Q: What does r2SCAN meta-GGA give for B on Si's site next to a vacancy of N in Si2N2O (Cmc21) (charge 0)?
A: The net atomic charge from Bader analysis for one O atom 1.8 Å from the center of the defect is -1.63 e, the net atomic charge from Bader analysis for one N atom 1.9 Å from the center of the defect is -2.26 e, the net atomic charge from Bader analysis for one N atom 2.0 Å from the center of the defect is -2.29 e, the net atomic charge from Bader analysis for one Si atom 2.4 Å from the center of the defect is 2.32 e, the net atomic charge from Bader analysis for one Si atom 2.5 Å from the center of the defect is 2.38 e and the net atomic charge from Bader analysis for one Si atom 2.8 Å from the center of the defect is 3.12 e.

Q: What does PBE0-D3(BJ) on r2SCAN+rVV10 geometries give for the reaction Si-O + HBr → Si-Br + H-O of one molecule with one Si-O bond in porous organosilicate glass (SiCOH) with two methyl groups to three Si (modelled as Si27C18O45H54) (at one 1.64 Å bond picked for a low transition state, with the attacked Si bonded to 3 O and 1 C, and the leaving O to 2 Si at an angle of 133° to the bond) (remark: the glass is a bond-switching model)?
A: The theoretical supercell bandgap at the Γ point prior to insertion of the molecule is 7.70 eV, the theoretical cell bandgap at the Γ point with the molecule adjacent, prior to reaction is 7.45 eV, the theoretical Eg(Γ) at the transition state is 6.43 eV and the theoretical cell bandgap at the Γ point after the reaction is 7.67 eV.

Q: What does r2SCAN meta-GGA give for ruthenium at a Σ13 (431)[-111] symmetrical tilt grain boundary in body-centered cubic molybdenum (taking the place of molybdenum atoms, 3.95 solute atoms per square nanometre)?
A: The d_min(Ru-Mo) is 2.46 Å, the shortest Ru-Ru contact is 2.73 Å, the Bader charge of the Ru solute is -0.85 e and the expansion normal to the boundary relative to the clean boundary is -0.11 Å.

Q: What does r2SCAN meta-GGA give for V replacing Ti at the metal-centered coherent twin boundary (cations on the twin plane), (111), in titanium nitride (Fm-3m)?
A: The magnetic moment of V at the site nearest the fault plane is 0.76 Bohr magnetons and the local magnetic moment on V in the bulk-like region away from the fault is 1.53 Bohr magnetons.

Q: What does ωB97M-V/SMD//B3LYP-D4 give for the intermediate in the aqueous cleavage of the Ga-As bond of Ga(OH)2(H2O)-AsH2 (a cluster model of GaAs) by acid hydrolysis with H3O⁺ (1 further explicit water, etchant at 1 mol/L, hydrolysis; at this point: with the bond whole and no new group other than water on the metal)?
A: The Wiberg bond order (WBO) of the gallium–arsenic bond to the leaving group is 0.71, the intrinsic atomic orbital (IAO) charge on the Ga center is 1.24 e and the intrinsic atomic orbital (IAO) charge of the departing arsenic is 0.41 e.

Task: estimate the HSE06-D3//r2SCAN+rVV10 result for Hf(MeCp)2Me(OMe) adsorbed on amorphous SiO2 with 2.1 OSiMe3 and 2.1 OH per nm² (associative (non-dissociative) adsorption at 0.69 nm⁻²) (remark: not checked against measurements; one small patch, and a learned potential made the glass; the surface is metastable, as it has a lower form).
Answer: E_slab+ads − E_slab − E_ads,free -1.17 eV

Task: estimate the LAK on r2SCAN geometries result for an O atom (bonded to 1 In, 1 Ga and 1 Zn; 2.89 Å from the defect) at interstitial H (charge -1; as H on metal; nearest metals Zn at 1.6 Å, Zn at 1.7 Å, Ga at 3.0 Å, In at 3.1 Å and Zn at 3.1 Å) in InGaZnO4 in a low-density amorphous state at 5.24 g/cm³ (remark: such values missed their lab check; a learned potential made the glass; usually not the lowest form at this charge; includes a lasting rearrangement of the glass).
Answer: C_Q(¹⁷O) 4.53 MHz

Task: estimate the PBEsol + transition-state theory with r2SCAN vibrations result for a surface vacancy on hcp Ru(10-11) (ideal surface with the energetically preferred termination) (remark: the same calculation in r2SCAN missed its lab check on pure metals' adatoms).
Answer: log10 of the defect diffusion coefficient in cm²/s at 300 °C perpendicular to [010] -14.2, log10 δD_s (cm³/s) at 100 °C, ⊥ [010] -46.6, log10 δD_s (cm³/s) at 300 °C, ⊥ [010] -33.2 and log10 δD_s (cm³/s) at 400 °C, ⊥ [010] -29.5

Q: What does ωB97M-V without VV10//ωB97X-D3(BJ) give for gaseous Al(NEtMe)2 (name: bis(ethylmethylamido)aluminium)?
A: The magnitude of the dipole moment is 0.49 D.

Task: estimate the r2SCAN-D4/SMD//B3LYP-D4 result for the aqueous cleavage of the Si-Cl bond of Si(OSiH3)(OH)2-Cl (a cluster model of SiO2 with leftover Cl) by HF (associative pathway, 3 additional explicit waters, etchant concentration 1 mol/L) (remark: this method missed its lab check; the change with temperature is unreliable).
Answer: log10 of the Eyring rate constant per bond (s⁻¹) at 80 °C and 1 M etchant 5.6

Task: estimate the r2SCAN+rVV10 result for gallium-doped wurtzite Al0.67Sc0.33N (8.33% of cation sites) (film orientation (0001), +1% biaxial strain, single quasi-random Al28Sc16Ga4N48 supercell, mono-domain).
Answer: frozen-ion piezoelectric stress coefficient e33 -0.48 C m⁻², ion-relaxation contribution to e33 3.32 C m⁻² and clamped-ion elastic modulus C33 350 GPa

Q: What does r2SCAN meta-GGA give for an O atom (bonded to 1 In, 1 Ga and 2 Zn; 3.64 Å from the defect) at interstitial H (charge -1; as H on metal; nearest metals Zn at 1.9 Å, In at 1.9 Å, In at 2.1 Å, In at 3.2 Å and In at 3.3 Å) in amorphous mixed oxide of indium, gallium and zinc in the atomic proportions 2:2:1 (remark: such values missed their lab check; a learned potential made the glass; usually not the lowest form at this charge)?
A: The C_Q(¹⁷O) is 4.32 MHz and the electric field gradient asymmetry parameter is 0.52.

Task: estimate the harmonic transition-state theory on r2SCAN+rVV10//rev-vdW-DF2 result for the elementary step *C6H6 → *cyclo[CCHCHCHCHCH] + *H on the Co(0001) facet (remark: the same calculation in rev-vdW-DF2 missed its lab check on barriers).
Answer: log10 of the rate constant of the forward reaction in s⁻¹ at 200 °C 3.9, log10 of the rate constant of the forward reaction in s⁻¹ at 300 °C 5.5, log10 of the rate constant of the forward reaction in s⁻¹ at 400 °C 6.7, log10 kb (s⁻¹ per site, unit coverages) at 300 °C 8.7 and common logarithm of the reaction probability per molecule striking the surface from the gas at 300 °C 0.0

Task: estimate the RPBE//rev-vdW-DF2 result for SiH4 on the Si-terminated tetragonal MoSi2(112) surface at an initial O coverage of 7.3 atoms/nm² (supercell area of 1.24 nm²) (remark: the same calculation in rev-vdW-DF2 missed its lab check on clean surfaces; the surface itself rearranges; the layer rearranges into a lower form than its reference; the layer has a lower arrangement that the search missed; may include a further rebuilding of the surface).
Answer: chemisorption or physisorption energy (negative if bound) 0.09 eV and change in E_ads with respect to the pristine surface (positive = less strongly bound) -0.01 eV

Q: What does PBE0-D3(BJ)//ωB97X-D3(BJ) give for the gas-phase dissociation MoO2Cl → MoOCl + O (remark: not checked against measurements)?
A: The BDE at 0 K is 6.02 eV.

Q: What does r2SCAN on r2SCAN+rVV10 geometries give for a surface N atom (bonded to 2 H and Si, and to Hf of the adsorbate; donating an H bond to N; level with the adsorbate-free surface's top heavy atom) beside intact adsorbed HfCl4 on β-Si3N4(0001) with 6.0 NH2 and 6.0 NH per nm² (coverage 0.67 per nm²)?
A: The N Bader charge (ground state) is -1.66 e and the Bader atomic charge q(N) in the core-hole final state, hole charge counted is -1.47 e.

Q: What does r2SCAN molecular dynamics give for a struck Mg lattice atom in magnesium oxide (Fm-3m) (6-fold coordinated by O, 184 atoms in the cell, 0 K, knock-on direction ≈3° from [110] and 43° from an outward bond vector, Mg atom 3.0 Å ahead and 0.1 Å off that line) (remark: this method missed its lab check in oxides; the damage is inferred, as a replacement chain ran right across the periodic cell; from the kinematics of one head-on collision with a free atom)?
A: The lowest H ion impact energy that can deliver the threshold recoil for any residual damage is 224 eV, the lowest He ion impact energy that can deliver the threshold recoil for any residual damage is 70.4 eV, the lowest B ion impact energy that can deliver the threshold recoil for any residual damage is 40.1 eV, the lowest F ion impact energy that can deliver the threshold recoil for any residual damage is 34.7 eV, the lowest Ar ion impact energy that can deliver the threshold recoil for any residual damage is 36.4 eV and the lowest As ion impact energy that can deliver the threshold recoil for any residual damage is 46.2 eV.

Q: What does PBEsol on HSE06 geometries give for a substitutional Y impurity at the Al site in sapphire (alumina) (charge +1, spin 1/2, about C1 symmetry, nucleus: Al with 6 O at 1.84 to 1.98 Å, 1.88 Å from the atom with the most spin)?
A: The e²qQ/h of ²⁷Al is -2.06 MHz and the Voronoi spin population of the atom is -0.004 electrons.

Q: What does r2SCAN-D4/SMD//B3LYP-D4 with 12 explicit outer waters give for the aqueous half-reaction [VO2Cl(OH)]⁻ + H2O + e⁻ ⇌ [VOCl(OH)3]²⁻ (remark: the method's mean absolute error on like measurements is 0.30 V)?
A: The E° vs SHE is -0.39 V.

Q: What does r2SCAN ΔSCF on r2SCAN+rVV10 geometries give for a surface O atom (bonded to 3 Hf, and to Hf of the adsorbate; 1.2 Å below the adsorbate-free surface's top heavy atom) beside the adsorbed product of the step O-Hf(C5H5)(NMe2)2* + O3 → O-Hf(NMe2)2(C5H5O3)* (earlier: HfCp(NMe2)3 binds at O-H and loses NMe2 as HNMe2) on hydroxylated (-111) surface of monoclinic HfO2 with 2.3 terminal and 2.3 bridging OH groups per nm² (at a coverage of 0.76/nm²) (remark: its lab check passed, but had no case like this; the product may have lower forms)?
A: The binding energy Eb of the oxygen 1s level with respect to the vacuum level of the surface without adsorbates (calibrated to one measured line) is 535.22 eV, the O 1s core-level shift with respect to the substrate line is 0.02 eV, the O 1s BE shift from the substrate line (initial-state part only) is 0.03 eV and the O 1s core-level shift from the substrate line (final-state part only) is -0.01 eV.

Task: estimate the PBEsol ΔSCF on r2SCAN+rVV10 geometries result for a surface Al atom (bonded to 6 Ni and 2 Al, and to N of the adsorbate; 0.4 Å above the adsorbate-free surface's top heavy atom; one of 2 alike) beside intact adsorbed Ti(NMe2)4 on NiAl(110) (clean surface) (at a coverage of 1.08/nm²) (remark: its lab check passed, but had no case like this; its calibration, in a metal, may not carry over).
Answer: Al 2p3/2 BE (vs. EF, one-point calibration to experiment) 72.64 eV

Task: estimate the LAK result for Ga16Co3Y4 (P4/mmm) (r2SCAN-optimized geometry).
Answer: ⟨vF⟩ 6.08 ×10⁵ m/s

Q: What does optB88-vdW on rev-vdW-DF2 geometries give for an ordered monolayer of the amine C6H7N (R-NH2 → RNH2*, R = phenyl) on Cu(111) (clean surface) (packing density 3.64 molecules/nm², 1 per supercell) (remark: this kind of calculation missed its lab check; such changes were mostly too negative; noisy by about 0.05 eV)?
A: The coating-induced work function change is -1.72 eV.

Task: estimate the r2SCAN on HSE06 geometries result for a native Ga interstitial in zinc blende gallium phosphide (F-43m) (charge 0, spin 1/2, about Cs symmetry, nucleus: P with 4 Ga at 2.35 to 2.36 Å, 5.31 Å from the atom with the most spin, mean of 2 alike) (remark: this charge is never the stable one; the state is in doubt; the isotropic part lacks core polarization).
Answer: ³¹P isotropic hyperfine interaction a_iso 51.8 MHz and ³¹P dipolar HFC A_dip (A∥ = A_iso + 2A_dip) 4.08 MHz